First-principles data

r2SCAN+rVV10 run on Si on Sn's site in free-standing monolayer 1T-SnS2 (remark: a lower bound, as the guest's own compounds aren't counted; not checked against measurements) finished: formation energy when neutral (Sn-rich, with Si from diamond-structure Si) = 0.04 eV, formation energy when neutral (S-rich, with Si from diamond-structure Si) = -1.34 eV
rev-vdW-DF2 run on P-for-Se substitution in a freestanding 2H-phase WSe₂ monolayer (remark: a lower bound, as the guest's own compounds aren't counted; not checked against measurements) finished: formation energy when neutral (W-rich, with P from black P) = 0.66 eV, formation energy when neutral (Se-rich, with P from black P) = 1.40 eV
r2SCAN+rVV10 run on Cu on W's site in free-standing monolayer 2H-WS2 (remark: a lower bound, as the guest's own compounds aren't counted; not checked against measurements) finished: formation energy when neutral (W-rich, with Cu from fcc Cu) = 5.71 eV, formation energy when neutral (S-rich, with Cu from fcc Cu) = 3.16 eV
HSE06 run on Ti on Hf's site in free-standing monolayer 1T-HfSe2 (remark: not checked against measurements) finished: formation energy when neutral (from hcp Ti and hcp Hf) = 0.90 eV
rev-vdW-DF2 run on in-layer Zr interstitial defect in free-standing ML 1T-ZrSe₂ (remark: depends on the cell's size; the same atoms are lower as another defect; not checked against measurements) finished: formation energy when neutral (from hcp Zr) = 0.55 eV, formation energy when neutral (Zr-rich) = 0.55 eV, formation energy when neutral (Se-rich) = 4.45 eV
r2SCAN+rVV10 run on F adatom on freestanding monolayer 1T-PtS₂ (remark: not checked against measurements) finished: formation energy when neutral (from F2 gas) = -0.94 eV
rev-vdW-DF2 run on extra Bi atom on the surface of free-standing pentagonal monolayer PdSe₂ (remark: not checked against measurements) finished: formation energy when neutral (from solid Bi) = 0.86 eV
r2SCAN+rVV10 run on Sn_B–V_N complex in free-standing monolayer h-BN (remark: depends on the cell's size; not checked against measurements) finished: formation energy when neutral (from α-Sn, α-B and N2 gas) = 8.66 eV